zirconium titanate [P1], n-type carriers by r2SCAN + spin-orbit coupling (remark: The electrons are so heavy that they may hop rather than move in bands, which the calculation assumes) -> peak τ-scaled power factor σS²/τ at 300 K 6.8 ×10¹⁰ W/(m K² s), peak τ-scaled power factor σS²/τ at 600 K 8.5 ×10¹⁰ W/(m K² s), peak τ-scaled power factor σS²/τ at 900 K 9.5 ×10¹⁰ W/(m K² s)
BaCa2As2O8 [R-3], hole transport by r2SCAN + spin-orbit coupling (remark: The holes are so heavy that they may hop rather than move in bands, which the calculation assumes) -> peak τ-scaled power factor σS²/τ at 300 K 14 ×10¹⁰ W/(m K² s), peak τ-scaled power factor σS²/τ at 600 K 14 ×10¹⁰ W/(m K² s), peak τ-scaled power factor σS²/τ at 900 K 13 ×10¹⁰ W/(m K² s)